formula	system	method	remark	result
4H-silicon carbide	Mg substitutional on Si paired with O in an interstitial position (Mg_Si–O_i), 4H, Si(k) site, q = -1, S = 1/2, approx. Cs symmetry	PBEsol on HSE06 geometries	-	net spin on all the C atoms 0.79 electrons; net spin on all the Mg atoms 0.02 electrons; net spin on all the O atoms 0.09 electrons; net spin on all the Si atoms 0.09 electrons
amorphous In-Ga-Zn oxide (In:Ga:Zn = 5:1:3)	Zn atom (bonded to 4 O; 3.28 Å from the defect) at an O vacancy with one H 2.4 Å away (charge -1; as H on metal; the missing O was bonded to 2 In, 1 Ga and 1 Zn; the metals nearest to the vacant site are In at 1.5 Å, In at 1.8 Å, Zn at 2.6 Å, Ga at 2.9 Å and Zn at 3.7 Å)	LAK on r²SCAN geometries	such values missed their lab check; a learned potential made the glass; it may ionize in a larger cell; metals trap two of the electrons, and in HSE06 such forms are almost never as stable as charge +1; the sign means little, as η is near 1	quadrupole coupling C_Q of ⁶⁷Zn 10.8 MHz
HfF4 (100)	reaction Hf(OH)4* → Hf vacancy + Hf(OH)4(g) at a top Hf atom (originally bonded to 6 F), 1.52 nm^2 surface supercell	rev-vdW-DF2//r²SCAN+rVV10	not checked against measurements	desorption energy of the etch product 3.75 eV
In2O3 in the amorphous phase	O atom (bonded to 4 In at 2.08 to 2.21 Å), pristine, quenched model 7	DFT-r2SCAN	such values missed their lab check; a learned potential made the glass	quadrupole coupling C_Q of ¹⁷O -2.15 MHz; field-gradient asymmetry η 0.81
single Ag atom adsorbed on a suspended 2H-MoSe2 monolayer	-	dielectric-dependent range-separated hybrid r²SCAN	a charge is only barely stable; such values missed their lab check	transition level above valence band (0/-1) 2.30 eV; transition level below conduction band (0/-1) 0.13 eV; transition level relative to the vacuum level (0/-1) -3.68 eV
polar orthorhombic (Pca21) HfO2 with Y on 6.25% of the cation sites and compensating vacancies on 1.56% of the O sites, with the dopants filling adjacent cation planes in turn, normal to the polar phase's b axis	Hf30Y2O63 cell at its equilibrium lattice parameters	r²SCAN+rVV10	not checked against measurements	mean optical permittivity 4.67
amorphous InGaO_x (In/Ga = 2/1)	O atom (bonded to 2 In and 2 Ga; to 1 In and 2 Ga without the defect; 2.98 Å from the defect) at an O vacancy (charge 0; the missing O was bonded to 3 In; nearest metals In at 1.7 Å, In at 2.0 Å, In at 2.2 Å, In at 3.2 Å and In at 3.3 Å)	DFT-r2SCAN	such values missed their lab check; a learned potential made the glass	quadrupole coupling C_Q of ¹⁷O 4.70 MHz; field-gradient asymmetry η 0.28
gaseous PtCl2(tmeda)⁻	doublet, in loosely held pieces, anion of: dichloro(tetramethylethylenediamine)platinum	ωB97X-D3(BJ)	-	zero-point energy 6.165 eV
amorphous InGaO_x (In/Ga = 1/2)	In atom (bonded to 6 O; 3.77 Å from the defect) at an O vacancy (charge +2; the missing O was bonded to 1 In and 2 Ga; nearest metals Ga at 1.7 Å, Ga at 2.0 Å, In at 2.5 Å, Ga at 3.0 Å and Ga at 3.0 Å)	DFT-r2SCAN	not checked against measurements; a learned potential made the glass; without the cell's charged background, about 0.2 eV higher per unit of positive charge; with the core hole its sign may differ	initial-state In 1s binding-energy shift (relative to its element's mean in the defect-free film) 0.08 eV; initial-state In 1s binding-energy shift (relative to the same atom without the defect) -0.10 eV
polar Pca2₁ phase of HfO2 with 6.25 cat.% Mg and compensating vacancies on 3.12% of O sites	Hf30Mg2O62 SQS (one configuration), (111) film strained biaxially by 0%, collective polarization reversal, anions crossing the cation planes, Pbcm-mediated	DFT (LDA)	not checked against measurements	switching barrier 169.7 meV per formula unit; energy of the reversed state relative to the start, with the dopants left in place 19.0 meV per formula unit; spontaneous polarization (half the charge switched along c) 69.1 μC/cm²
gas-phase reaction IrH(PF3)4 → IrH(PF3)3 + PF3	-	a collision-limit estimate on PBE0-D3(BJ)	not checked against measurements	log10 of an upper bound on the high-pressure rate constant in s⁻¹ (200 °C) 0.6
cyclo[C(CH3)(SiH2)CHCHCHCH](ads) → MeCp(ads) + SiH2(ads) on ZrSi2(021) with Si termination (c < a < b setting)	-	rev-vdW-DF2	-	C-Si distance in the transition state (breaking bond) 2.50 Å; magnitude of the transition state's imaginary frequency (rigid slab) 203 cm-1; net Bader charge on the adsorbate in the transition state -0.78 e; zero-point correction to the forward barrier -0.04 eV
amorphous In-Zn oxide (In:Zn = 2:1)	Zn atom (bonded to 5 O at 1.89 to 2.27 Å), defect-free, quenched sample 6	DFT-r2SCAN	such values missed their lab check; a learned potential made the glass	quadrupole coupling C_Q of ⁶⁷Zn -28.0 MHz; field-gradient asymmetry η 0.39
TaH3Cp2 adsorbed on N-terminated ε-TaN(10-11)	-	rev-vdW-DF2	an adsorbate's ring lies on the surface, and has nearly left its metal	zero-point energy change on adsorption -0.09 eV; net Bader charge on the adsorbate -1.03 e; work function change on adsorption (one adsorbate per 1.96 nm²) -0.42 eV; highest harmonic wavenumber of the adsorbate 3170 cm-1
the gas-phase protolysis RuOF4 + CH3CH(CH3)OH → RuO(CH3CH(CH3)O)F3 + HF	-	ωB97X-D3(BJ)	-	Ru-O distance (new bond in the first product) 1.82 Å; Ru-O Mayer bond order (new bond in the first product) 1.01; Hirshfeld charge on the Ru in the first product 0.95 e; H-F distance (new bond in the second product) 0.93 Å; H-F Mayer bond order (new bond in the second product) 0.97
aluminum nitride (AlN)	S substitutional on N paired with an Al vacancy (S_N–V_Al), charge -1, spin 1/2, about C1 symmetry, nucleus: N with 4 Al at 1.88 to 1.90 Å, 2.89 Å from the atom with the most spin, the higher in isotropic coupling's size of 2 such	r²SCAN on HSE06 geometries	-	quadrupole coupling eQVzz/h of ¹⁴N 0.13 MHz; net spin on the atom (in its Voronoi cell) 0.042 electrons
gaseous Ir(iPr-amd)(CO)	name: carbonyl(N,N'-diisopropylacetamidinato)iridium	binary-encounter-Bethe (BEB) theory on G0W0 levels//ωB97X-D3(BJ)	not checked against measurements	electron-impact ionization rate coefficient (Maxwellian electrons, kT = 2 eV) 2.3e-15 m³/s; electron-impact ionization rate coefficient (Maxwellian electrons, kT = 3 eV) 1.3e-14 m³/s; electron-impact ionization rate coefficient (Maxwellian electrons, kT = 5 eV) 6.5e-14 m³/s; electron-impact ionization rate coefficient (Maxwellian electrons, kT = 10 eV) 2.9e-13 m³/s
insertion channel of the gas-phase SiHCl + WCl5 reaction leading to W(SiHCl2)Cl4	-	CCSD(T)//ωB97X-D3(BJ)	the same calculation in ωB97M-V missed its lab check on transition metals' reaction enthalpies; strong spin-orbit coupling is left out; the bond is only partly broken in the product	reaction enthalpy at 298 K -214.2 kJ/mol
an O vacancy near the interface of SiO2 on 4H-SiC(1-100)	2.0 Å into the amorphous SiO2 from interface 1, at a site bonded to 2 Si	HISS	one site in one model; one charge is only metastable; a nearby site is lower; a lower state of another sort isn't counted; the same calculation in HSE06 missed its lab check	transition level above valence band of 4H-SiC (+2/0) -0.12 eV; transition level above valence band of 4H-SiC (+1/0) -0.42 eV
bare Ta(110)	Cl atom (in ClW; bonded to W) of reacted WCl5 (split into ClW (on Ta) and 4 × Cl (on Ta)), coverage 0.81 per nm²	PBEsol ΔSCF on r²SCAN+rVV10 geometries	its lab check passed, but had no case like this; other products may be lower	core-level Cl 2p3/2 binding energy (from the Fermi level, calibrated to one measured line) 198.29 eV
amorphous Ga-Zn oxide (Ga:Zn = 1:5)	O atom (bonded to 2 Ga and 1 Zn; 3.14 Å from the defect) at interstitial H (charge -1; as H on metal; nearest metals Zn at 1.5 Å, Zn at 2.0 Å, Zn at 2.7 Å, Zn at 2.8 Å and Zn at 3.0 Å)	HSE06 on r²SCAN geometries	such values missed their lab check; a learned potential made the glass; usually not the lowest form at this charge	quadrupole coupling C_Q of ¹⁷O 5.36 MHz
gas-phase formation of BBr2NHN(CH3)2 and HBr from BBr3 and (CH3)2NNH2 by protonolysis	-	PBE0-D3(BJ)//ωB97X-D3(BJ)	the same calculation in ωB97M-V missed its lab check on activation energies	activation enthalpy at 298 K (from separated reactants, singlet path) -19.6 kJ/mol
amorphous HfO2 with 6.7 OH per nm²	band of the symmetric Si-C stretch of CH3 bonded to Si (one mode per cell) at the reacting site after the step O-H* + SiMe3(NMe2) → O-SiMe3* + HNMe2, 1.2 nm² cell	r²SCAN+rVV10	such values missed their lab check in r2SCAN+rVV10; one small patch, and a learned potential made the glass; the product may have lower forms	harmonic wavenumber 624 cm-1; harmonic wavenumber with D in place of H 546 cm-1
reaction Al(iPr-amd)Cl* → Al(iPr-amd)* + Cl* on Al-terminated NiAl(100)	iPr-amd: N,N'-diisopropylacetamidinate	harmonic transition-state theory on r²SCAN+rVV10//rev-vdW-DF2	the same calculation in rev-vdW-DF2 missed its lab check on barriers	log10 of the forward rate constant in s⁻¹ (200 °C) 3.9; log10 of the forward rate constant in s⁻¹ (300 °C) 5.4; log10 of the forward rate constant in s⁻¹ (400 °C) 6.5; log10 of the backward rate constant in s⁻¹ (300 °C, per site at unit coverages) 5.7
amorphous InZnO_x (In/Zn = 5/1)	O atom (bonded to 3 In and 1 Zn; 3.84 Å from the defect) at two interstitial H from a split H2 (charge 0; as one H on metal and a hydroxyl; the metals nearest to either H are In at 1.8 Å, Zn at 2.3 Å, Zn at 2.4 Å, In at 2.8 Å and In at 2.8 Å)	DFT-r2SCAN	not checked against measurements; a learned potential made the glass; with the core hole its sign may differ	initial-state O 1s binding-energy shift (relative to its element's mean in the defect-free film) 0.09 eV; initial-state O 1s binding-energy shift (relative to the same atom without the defect) 0.16 eV
bare GaAs(110)	surface Ga atom (bonded to 3 As, and to C of the adsorbate; 0.3 Å below the adsorbate-free surface's top heavy atom) beside intact adsorbed hexafluorobutadiene, coverage 0.74 per nm²	r²SCAN ΔSCF on r²SCAN+rVV10 geometries	its lab check passed, but had no case like this	core-level Ga 2p3/2 binding-energy shift (relative to the substrate's own line) -0.13 eV; initial-state part of the Ga 2p3/2 shift (relative to the substrate's own line) -0.36 eV; final-state (screening) part of the Ga 2p3/2 shift (relative to the substrate's own line) 0.23 eV
CH3OH* dissociation to CH3O* + H* on Cl/Mo(110) with 8.9 Cl atoms/nm²	cell cross-section 1.12 nm^2	RPBE//rev-vdW-DF2	the layer rearranges into a higher form than its reference, and a lower one may exist	reverse activation barrier from the separately adsorbed products 1.20 eV
Si–Si bond oxidation by H2O2 in the presence of HF in water (SiH2F-SiH3 cluster model of Si)	one-step oxidation mechanism, with 3 additional explicit waters, etchant as a preformed complex at 1 M	LC-ωPBE-D3(BJ)/SMD//B3LYP-D4	this method missed its lab check	Gibbs energy barrier at 25 °C (largest rise from the reactants or any minimum reached first) 92.4 kJ/mol; log10 of the Eyring rate per bond in s⁻¹ (25 °C, 1 mol/L of preassociated etchant) -3.4
amorphous Ga-Zn oxide (Ga:Zn = 1:1)	H atom (of a hydroxyl; nearest O at 0.983 and 1.90 Å; its O has Ga at 1.98 Å (which has 5 O), Zn at 2.08 Å (5 O), Zn at 2.25 Å (5 O)) at interstitial H (charge +1; as a hydroxyl; nearest metals Zn at 2.5 Å, Ga at 2.5 Å, Zn at 2.5 Å, Zn at 2.6 Å and Ga at 2.8 Å)	HSE06 on r²SCAN geometries	such values missed their lab check, which had only other elements; a learned potential made the glass; includes a lasting rearrangement of the glass	quadrupole coupling C_Q of ²H 0.242 MHz; field-gradient asymmetry η 0.03
aqueous cleavage of the Si-Si bond of SiH2-SiH2 in the ring SiH2(SiH2)4 (a cluster model of amorphous silicon) by water	direct pathway with no adduct intermediate, in pure water, 3 extra water molecules treated explicitly	ωB97M-V/SMD//B3LYP-D4	this method missed its lab check; the change with temperature is unreliable	Gibbs energy barrier at 80 °C (largest rise from the reactants or any minimum reached first) 125.7 kJ/mol; log10 of the Eyring rate per bond in s⁻¹ (80 °C, in pure water) -5.7; Gibbs energy barrier at 160 °C (largest rise from the reactants or any minimum reached first) 139.5 kJ/mol; log10 of the Eyring rate per bond in s⁻¹ (160 °C, in pure water) -3.9
gaseous butane	C atom (bonded to 3 H and C; one of 2 alike), isolated gas-phase molecule	all-electron r²SCAN ΔSCF on r²SCAN+rVV10 geometries	-	core-level C 1s binding-energy shift (relative to C bonded to 4 H in gaseous CH4) -0.37 eV
amorphous InGaO_x (In/Ga = 1/5)	O atom (bonded to 3 Ga; 3.10 Å from the defect) at an O vacancy holding one H (charge +1; as H on metal; the missing O was bonded to 1 In and 2 Ga; nearest metals Ga at 1.7 Å, Ga at 1.8 Å, In at 2.6 Å, Ga at 3.3 Å and In at 3.7 Å)	HSE06 on r²SCAN geometries	such values missed their lab check; a learned potential made the glass	quadrupole coupling C_Q of ¹⁷O 5.59 MHz